DFT results

Within MACE-MPA-0 (machine-learned potential), Hf₄PdPtNi₂Si₄ (Pm, No. 6) is found to have a shear modulus (Hill average) of 60.52 GPa, a Young's modulus (Hill average) of 161.2 GPa, a highest zone-centre vibration of the computed cell of 312.3 cm⁻¹, an energy of mixing from Hf2PtNiSi2 and Hf2PdNiSi2 in the R3m structure of 1.162 meV/atom, a Poisson's ratio (Hill average) of 0.332 and a longitudinal speed of sound in a polycrystal of 4.923 km/s.
alpha-MoB2 (P6/mmm) was studied in v2-sregTM, where its density of states within about 0.4 eV of the Fermi level equals 0.502 states/eV per atom.
Within SCAN+rVV10, neutral hydrogen at an interstitial site (Hᵢ) in Rh₅GaS₈ (F222, No. 22) (28-atom cell, from the pure elements) (remark: doubtful: it includes the strain energy of another functional's geometry) is found to have a defect formation energy of -0.41 eV.
The neutral aluminum self-interstitial (Alᵢ) in ZrTa₃Al₂C₂ (P3m1, No. 156) (32-atom cell) was studied in PBEsol, where its density of states within about 0.4 eV of the Fermi level equals 0.300 states/eV per atom.
Within HSEsol, the (110) surface of V5Cr4 (I4/mmm) (6.1 Å film) (remark: doubtful: it includes the strain energy of another functional's geometry) is found to have a surface energy of 3.43 J/m².
Within r²SCAN, neutral nitrogen at an interstitial site (Nᵢ) in Ta₅V₅Si₆ (Amm2, No. 38) (32-atom cell) is found to have a largest shift of a host atom of 0.168 Å.
Chlorine at the sulfur position (Cl_S) (site 1 of 3) in Zn₈S₃Se₄Te (Pm, No. 6) (1 in 6) was studied in r²SCAN, where its calculated widest gap near the Fermi level equals 1.312 eV and its calculated gap between filled and empty levels equals 0.000 eV.
Within PBEsol0, Al₁₀As₈BiP (P-4, No. 81) (remark: doubtful: it includes the strain energy of another functional's geometry) is found to have an energy of mixing from Al5As4Bi and Al5As4P in the I-4 structure of 7.781 meV/atom.
Within SCAN0, bismuth at the scandium position (Bi_Sc) in YScO₂ (R-3m, No. 166) (1 in 7) (remark: doubtful: the moment doesn't fit the electron count, so bands are partly filled on this k-mesh) is found to have a net spin moment of the cell of 1 μB and a largest spin moment on one atom of 0.083 μB.
Within BLYP, Ru₂NiCuAl₄ (Pmmm, No. 47) is found to have a density of states within about 0.4 eV of the Fermi level of 0.294 states/eV per atom.
ZrTi₃W₂Si₄ (Amm2, No. 38) was studied in PBEsol, where its volume equals 15.0 Å³ per atom.
Within HSE06, the (1 0 1) facet of Sc₂BiO₂ (I4/mmm, No. 139) (10.5 Å film) (remark: doubtful: it includes the strain energy of another functional's geometry) is found to have a surface energy of 0.92 J/m².
Hg₅Se₂Te₃ (I-4m2, No. 119) was studied in PET-MAD-S 1.6 (machine-learned potential), where its energy of formation equals -0.22 eV per atom.
The (11-20) facet of Hf₂AsP (R3m, No. 160) (10.9 Å film) was studied in HSE06, where its density of states within about 0.2 eV of the Fermi level equals 0.336 states/eV per atom.
Within PBEsol, the (0 0 1) facet of Hf₂NiC (Cmcm, No. 63) (5.1 Å film) is found to have a surface energy of 2.86 J/m².
Hf₂AlC MAX phase (P6₃/mmc, No. 194) was studied in HSE12, where its density of states within about 0.2 eV of the Fermi level equals 0.222 states/eV per atom.